DFT results

Zr3Pt2NiAl3 (space group P-62m, #189) / MACE-MPA-0 (machine-learned potential) / volume 17 Å³/atom
LaYBi2 (space group R-3m) / PET-OMat-S (machine-learned potential) / bulk modulus 49 GPa
BaTiP2S8 (space group P-3, #147) / vdW-DF-cx / calculated widest gap near the Fermi level 0.780 eV / calculated gap between filled and empty levels 0.780 eV
MgHf2Ni2, (100)-cut slab, ~7 Å thick, indexed on the ordered crystal's axes / HISS / calculated band gap 0.0 eV
Cd5S3Te2 (space group R3m, #160), (11-20) facet, 8.6 Å thick film / HISS / calculated smallest direct gap 2.504 eV
MgRuAs (space group P-62m, #189), (10-10) facet, 11.6 Å thick film / DFT-LDA / work function 4.4 eV
CdHg2ZnS4 (space group R3m, #160), point defect Va_{S}^{0} (next to 3 Cd and 1 Hg), 32-atom host supercell, chemical potentials taken from the elemental phases / HSE06 hybrid DFT (remark: doubtful: it includes the strain energy of another functional's geometry) / defect formation energy 2.1 eV
Hf5In2 (space group C2/m, #12) / r2SCAN meta-GGA / lowest optical phonon at the zone centre (negative if imaginary) 57.79 cm⁻¹
VPd6Cu5 (space group C2/m, #12) / HSEsol (remark: doubtful: it relaxed to a cell whose proportions differ from the given one's by over 8%) / density of states within about 0.4 eV of the Fermi level 0.358 states/eV per atom
InAlSe2 (space group Pmn21, #31) / DFT (PBEsol) / energy of formation -0.5 eV/atom
RuRh3 (space group P63/mmc, #194), (0001) facet, 6.5 Å thick film / r2SCAN meta-GGA (remark: doubtful) / density of states within about 0.2 eV of the Fermi level 1.881 states/eV per atom
Ti2Cu3Al3 (space group Pmmm, #47), point defect Hg_{Al} (site 2 of 3), site fraction 1/12 / r2SCAN meta-GGA / density of states within about 0.4 eV of the Fermi level 0.727 states/eV per atom